1. orthorhombic RbAgI3 (rubidium silver iodide) (Cmc2_1, orthorhombic): r²SCAN+rVV10 volume per atom 45 Å³/atom
2. BaPb3Te4 (Cmmm): HSE06 hybrid DFT theoretical minimum vertical gap between the valence and conduction bands 1.49 eV, theoretical Eg^SOC 0.47 eV, theoretical minimum vertical band gap in the presence of SOC 0.49 eV